First-principles data

compound	symmetry	theory	result
Ga2AgSr3	Cmmm, No. 65	r²SCAN	width of hyperbolic range 0.00 eV; mean interband ε2 from 800 to 2500 nm 30
Pt7Ni4Fe	P-1, No. 2	r²SCAN	nearest neighbours (Ni–Pt) 2.60 Å; nearest neighbours (Pt–Pt) 2.61 Å; nearest neighbours (Fe–Pt) 2.63 Å